Computed values

When the (100) surface of InGaSb2 (Pmn21) (11.1 Å film) is calculated with HSE06, the calculated bandgap is 1.09 eV. In the lab, bulk Ga0.5In0.5Sb (alloy, F-43m) shows a band gap of 0.34 eV.
When orthorhombic Mg₂SbAs₃ (Cmc2₁, No. 36) is calculated with sX-LDA, the calculated bandgap is 0.79 eV.
When tetragonal HfPtPd₂ (100) (I4/mmm, No. 139) (t_film = 4.0 Å) is calculated with HSE06, the calculated bandgap is 0.00 eV.
We ran HSE06+D3(BJ) on V2Se (P4/nmm) and found that its calculated bandgap is 0.00 eV.
We ran r2SCAN on the (10-10) surface of YAuO2 (P63/mmc) (12.2 Å film) and found that its calculated bandgap is 3.01 eV.
When orthorhombic Zr₃TiTa₂Ge₄ (Amm2, No. 38) is calculated with MS2, the calculated bandgap is 0.00 eV.
When tetragonal NaTlO₂ (101) (I4₁/amd, No. 141) (t_film = 12.8 Å) is calculated with PBEsol, the calculated bandgap is 0.96 eV.
We ran HSE06 on a sheet of CdSn2O2Br2 (C2/m) (2 layers) and found that its calculated bandgap is 2.97 eV.
We ran HSE06 on monoclinic Zr₃NbBi (C2/m, No. 12) and found that its calculated bandgap is 0.00 eV.
We ran HSE06+D3(BJ) on a sheet of rhombohedral Ti₂PSe₂ (R-3m, No. 166) (3 layers thick) and found that its calculated bandgap is 0.00 eV.
We ran r2SCAN on monoclinic Ti₆Si₂CN₂ (C2, No. 5) and found that its calculated bandgap is 0.00 eV.
When rhombohedral BiInF₆ (11-20) (R-3, No. 148) (t_film = 11.7 Å) is calculated with PBEsol, the calculated bandgap is 4.13 eV.